Calculated properties

Formula; Space group; Case; Method; Mean width of the phonons, as a share of their frequency, in r2SCAN at 300 K [%]; Share of the lattice thermal conductivity that is tunnelling between modes at 300 K by the Boltzmann equation in r2SCAN [%]
Ho₅Pt₂Te₂; No. 63; temperature: 300; Boltzmann equation in r2SCAN; 5.3; 35.00